Crystal & Case & Functional & Remark & Result \\
\hline
interstitially O-doped asymmetric Σ75 52.2° (3 -4 0)/(2 -11 10) GB of CsCl-type RuAl & site ranked 41 of 127 by stability with a machine-learned interatomic potential (1 = most stable), 0.75 solute atoms/nm² & r²SCAN + Landauer transport & this method missed its lab check on pure metals' clean boundaries & increase in resistance-area product over the clean boundary 0.136 fΩ m²; areal resistance 1.48 fΩ m²; average probability that an electron coming from the (3 -4 0) grain is reflected 66.7 %; average probability that an electron coming from the (2 -11 10) grain is reflected 66.8 %; Landauer conductance per unit cross-sectional area 0.4522 ×10¹⁵ S/m² \\
interstitial O at the asymmetric 53° (12 -10 -2 3)/(-4 -6 10 13) grain boundary in hcp Ru & site ranked 100 of 161 by stability with a machine-learned interatomic potential (1 = most stable), 0.77 solute atoms/nm² & LAK + Landauer transport & the same calculation in r2SCAN missed its lab check on pure metals' clean boundaries & increase in resistance-area product over the clean boundary 0.067 fΩ m²; areal resistance 0.863 fΩ m²; mean grain-boundary reflection probability for electrons from the (12 -10 -2 3) grain 54.4 %; mean grain-boundary reflection probability for electrons from the (-4 -6 10 13) grain 61.2 %; Landauer conductance per unit cross-sectional area 0.6701 ×10¹⁵ S/m² \\
C at the Σ11 (113)[1-10] symmetric tilt grain boundary in fcc Cu & interstitial, 4.72 solute atoms per nm² & r²SCAN + Landauer transport & this method missed its lab check on pure metals' clean boundaries & increase in resistance-area product over the clean boundary 0.465 fΩ m²; areal resistance 0.530 fΩ m²; ⟨R⟩, average electron reflection probability 37.5 %; Landauer conductance per unit cross-sectional area 0.7079 ×10¹⁵ S/m² \\
Ti at the Σ11 STGB (boundary plane (113), tilt axis [1-10]) in fcc Ir & replacing Ir, 1.17 solute atoms per nm² & r²SCAN + Landauer transport & this method missed its lab check on pure metals' clean boundaries; the solute hardly binds there; the solute's site lies off the boundary plane; may not be converged & increase in resistance-area product over the clean boundary 0.084 fΩ m²; areal resistance 0.368 fΩ m²; ⟨R⟩, average electron reflection probability 42.9 %; Landauer conductance per unit cross-sectional area 1.164 ×10¹⁵ S/m² \\
hydrogen at the Σ11 [1-10](113) symmetrical tilt grain boundary in body-centered cubic molybdenum & interstitial, 3.04 solute atoms/nm² & r²SCAN + Landauer transport & this method missed its lab check on pure metals' clean boundaries; may not be converged & increase in resistance-area product over the clean boundary 0.011 fΩ m²; areal resistance 0.869 fΩ m²; ⟨R⟩, average electron reflection probability 51.5 %; Landauer conductance per unit cross-sectional area 0.5923 ×10¹⁵ S/m² \\
B at the Σ9 (114)[1-10] symmetric tilt grain boundary in bcc W & interstitial, 2.35 solute atoms per nm² & r²SCAN + Landauer transport & this method missed its lab check on pure metals' clean boundaries; may not be converged & increase in resistance-area product over the clean boundary -0.080 fΩ m²; areal resistance 1.25 fΩ m²; ⟨R⟩, average electron reflection probability 52.0 %; Landauer conductance per unit cross-sectional area 0.4175 ×10¹⁵ S/m² \\
(011) twin boundary in C54 TiSi2 decorated with H interstitials & 0.88 solute atoms per nm², with a the shortest axis and c the longest & PBEsol + Landauer transport & the same calculation in r2SCAN missed its lab check on pure metals' clean boundaries & increase in resistance-area product over the clean boundary -0.024 fΩ m²; areal resistance 0.754 fΩ m²; ⟨R⟩, average electron reflection probability 31.6 %; Landauer conductance per unit cross-sectional area 0.4184 ×10¹⁵ S/m² \\
W-decorated Σ5 (210)[001] symmetric tilt GB in face-centred cubic Rh & replacing Rh, 1.24 solute atoms per nm² & PBEsol + Landauer transport & the same calculation in r2SCAN missed its lab check on pure metals' clean boundaries; may not be converged & increase in resistance-area product over the clean boundary 0.052 fΩ m²; areal resistance 0.369 fΩ m²; ⟨R⟩, average electron reflection probability 46.4 %; Landauer conductance per unit cross-sectional area 1.256 ×10¹⁵ S/m² \\
θ-CuAl2 (101)[010] symmetric tilt grain boundary with S replacing Al & solute coverage of 4.34 nm⁻² & LAK + Landauer transport & the same calculation in r2SCAN missed its lab check on pure metals' clean boundaries; a lower structure of the clean boundary exists; may not be converged & increase in resistance-area product over the clean boundary 0.822 fΩ m²; areal resistance 1.50 fΩ m²; ⟨R⟩, average electron reflection probability 58.9 %; Landauer conductance per unit cross-sectional area 0.3931 ×10¹⁵ S/m² \\
Cl substituting for Co at the Σ3 (112)[1-10] symmetric tilt grain boundary in fluorite CoSi2 & solute coverage of 0.96 nm⁻² & LAK + Landauer transport & the same calculation in r2SCAN missed its lab check on pure metals' clean boundaries; may not be converged & increase in resistance-area product over the clean boundary 0.33 fΩ m²; areal resistance 2.13 fΩ m²; ⟨R⟩, average electron reflection probability 63.2 %; Landauer conductance per unit cross-sectional area 0.2965 ×10¹⁵ S/m² \\
Cu substituting for Si at the (112)[1-10] symmetric tilt grain boundary in C11b MoSi2 & 1.22 solute atoms per nm² & r²SCAN + Landauer transport & this method missed its lab check on pure metals' clean boundaries; may not be converged; sensitive to the cell, as the crystal has few channels & increase in resistance-area product over the clean boundary 14.9 fΩ m²; areal resistance 29.8 fΩ m²; ⟨R⟩, average electron reflection probability 79.4 %; Landauer conductance per unit cross-sectional area 0.02669 ×10¹⁵ S/m² \\
L12 Al3Sc Σ5 (210)[001] STGB containing P substituted for Al & solute coverage of 0.89 nm⁻² & PBEsol + Landauer transport & the same calculation in r2SCAN missed its lab check on pure metals' clean boundaries; may not be converged & increase in resistance-area product over the clean boundary 0.16 fΩ m²; areal resistance 1.64 fΩ m²; ⟨R⟩, average electron reflection probability 48.7 %; Landauer conductance per unit cross-sectional area 0.2972 ×10¹⁵ S/m² \\
CsCl-type NiAl Σ3 (111)[1-10] symmetric tilt boundary with interstitial O & solute coverage of 1.76 nm⁻² & PBEsol + Landauer transport & the same calculation in r2SCAN missed its lab check on pure metals' clean boundaries; may not be converged & increase in resistance-area product over the clean boundary 0.085 fΩ m²; areal resistance 0.764 fΩ m²; ⟨R⟩, average electron reflection probability 45.3 %; Landauer conductance per unit cross-sectional area 0.5931 ×10¹⁵ S/m² \\